Si0.5Ge0.5(100), with OH on each dimer's Si and H on its Ge, on alternate sides of the row, after replacing 2.4 OH per nm² by Cl, 1.23 nm² cell by r2SCAN+rVV10 (remark: from a provisional projection; one random arrangement of the alloy) => average ICOHP per intact back bond to Ge or Si prior to modification, for surface Si subsequently coordinated by 1 added Cl -5.36 eV, average ICOHP of intact back bonds to Ge and Si after modification, for surface Si bonded to 1 added Cl -5.29 eV